With r2SCAN, we obtain for Y5Ni2 [C2/c] an elastic constant (C46) of -2.4 GPa.

With r²SCAN+U, we obtain for Fe5V(PO4)6 [P1] a magnetisation of 0.14 T.

With r2SCAN, we obtain for tetragonal Sc2ZrSnB [P4/mmm] a quadrupole coupling size (Zr) of 123 MHz, a highest NQR line (Zr) of 36.8 MHz, a field gradient Vzz (Sn) of -0.55 ×10²¹ V/m², a field gradient's asymmetry (Sn) of 0.00, a field gradient Vzz (B) of -0.25 ×10²¹ V/m² and a field gradient's asymmetry (B) of 0.00.

With r2SCAN, we obtain for monoclinic Pd7Ga3 [C2/m] (remark: metallic, and in good metals electrons carry most of the heat) an electronic thermal conductivity by Wiedemann Franz at 300 K of 37 W/(m K), a bulk over shear modulus of 3.05, a longitudinal sound speed of 4.72 km/s, a transverse sound speed of 2.25 km/s, a mean sound speed of 2.54 km/s, a Debye temperature of 309 K and a minimum lattice thermal conductivity of 0.86 W/(m K).

With r²SCAN+rVV10, we obtain for cubic Fr2ErAgBr6 [Fm-3m] an electron density of states mass of 0.29 m_e, an effective density of conduction states at 300 K of 3.9e+18 per cm³, a distance to the next conduction band of 0.57 eV, a hole mass of 0.85 m_e, a hole density of states mass of 7.0 m_e and an effective density of valence states at 300 K of 4.6e+20 per cm³.

Calculations on tetragonal ZrTiAgAu [P4mm] with r2SCAN yield a volume of 18.5 Å³ per atom.

With r²SCAN+rVV10, we obtain for BaSr3Ir [Cmc21] a plasma frequency of 1.91 eV, a rms Fermi velocity of 3.38 ×10⁵ m/s, a resistivity times mean free path of 47.1 ×10⁻¹⁶ Ω m², a lowest plasma frequency of 1.79 eV, a highest plasma frequency of 2.11 eV and a resistivity times mean free path along best axis of 36.5 ×10⁻¹⁶ Ω m².

With r2SCAN, we obtain for orthorhombic Y4Co3Cu [Pmm2] a mean Bader basin volume (Y) of 17.7 Å³, a mean Bader basin volume (Co) of 24.4 Å³ and a mean Bader basin volume (Cu) of 24.4 Å³.